Calculations on the reaction of water with Si(SiH3)3-F (a cluster model for silicon previously etched with a halogen) that breaks the Si-F bond in aqueous solution (6 additional explicit water molecules, pure water, associative mechanism) with ωB97M-V/SMD//B3LYP-D4 (remark: this method missed its lab check; no saddle was found, so a constrained structure stands in for it) yield a Gibbs energy of the Si–F cleavage transition state (TS2) at 25 °C measured from the reactants at infinite separation of 57.2 kJ/mol.
Calculations on a single Ga adatom on monolayer MoSe2 with HSE06+D3(BJ)//r²SCAN+rVV10 (remark: the same calculation in r2SCAN+rVV10 missed its lab check on metal adatoms; D3's coefficients switch near this geometry) yield an adatom adsorption energy E_ads (gas-phase atom as zero, negative if bound) of -1.451 eV.
Calculations on indium-site tungsten next to an indium vacancy in bixbyite In2O3 (charge +1, spin 1/2, on the In site with 6 O at a mean 2.18 Å and the In site with 6 O at a mean 2.19 Å, about C1 symmetry, nucleus: In with 6 O at 2.10 to 2.27 Å, 2.22 Å from the atom with the most spin) with DD-PBE0 on HSE06 geometries (remark: this charge is never the stable one; the sign means little, as η is near 1) yield an indium-115 quadrupole coupling constant eQV_zz/h of 187 MHz.
Calculations on an O atom (bonded to 1 Ga and 2 Zn; 3.87 Å from the defect) at interstitial H (charge -1; as a hydroxyl; nearest metals Ga at 2.3 Å, Zn at 2.5 Å, In at 2.6 Å, In at 2.8 Å and Zn at 2.8 Å) in amorphous In-Ga-Zn oxide (In:Ga:Zn = 3:1:2) with HSE06 on r²SCAN geometries (remark: such values missed their lab check; a learned potential made the glass; it may ionize in a larger cell; metals trap two of the electrons, and in HSE06 such forms are almost never as stable as charge +1) yield a NQCC C_Q for ¹⁷O of 4.24 MHz.
With hybrid DFT (HSE06), we obtain for an O vacancy with added F near the interface of nitrided SiO2 on the polar faces of 4H-SiC (0.9 Å into the amorphous SiO2 from interface 1, the Si face, (0001), of 4H-SiC against nitrided SiO2) (remark: one site in one model; this method missed its lab check) a Fermi level above the 4H-SiC VBM at which charge states +1 and 0 have equal formation energy of 2.34 eV and a Fermi level above the 4H-SiC VBM at which charge states 0 and -1 have equal formation energy of 2.75 eV.
With PBEsol on HSE06 geometries, we obtain for silicon-site cobalt in 3C-SiC [F-43m] (3C polytype, charge -1, spin 2, about D2d symmetry, nucleus: Si with 4 C at 1.85 to 1.89 Å, 3.08 Å from the atom with the most spin, mean of 8 alike) (remark: not a gapped ground state in this method; the isotropic part lacks core polarization) an A_iso(²⁹Si) of -2.79 MHz and an axial component b of the ²⁹Si hyperfine tensor (A∥ = a + 2b) of -0.53 MHz.
With DD-r²SCAN, we obtain for magnesium-site lithium next to oxygen-site nitrogen in MgO (lowest formation energy configuration for each q) (remark: not checked against measurements) an Ω_rel for q = +3 with E_F at the valence-band maximum of 14.5 Å3 and a relaxation volume in charge state +3 with the Fermi level at the conduction band minimum of 45.6 Å3.
With DFT (r2SCAN), we obtain for decohesion at a (100) layer of rhodium atoms substituting for molybdenum in Mo [Im-3m] (Rh coverage 2.52 atoms nm⁻² or 1 per 4 primitive 1×1 cells, no net cell charge, cleavage through a 1.58 Å interlayer gap) (remark: not checked against measurements; r2SCAN probably overstates the clean faces' magnetism) a change in unrelaxed cleavage energy per Rh atom with respect to the pristine crystal of -1.92 eV, a maximum traction under rigid separation of 38.6 GPa and a relative shift of the maximum traction from the pure-crystal value of -10.1 %.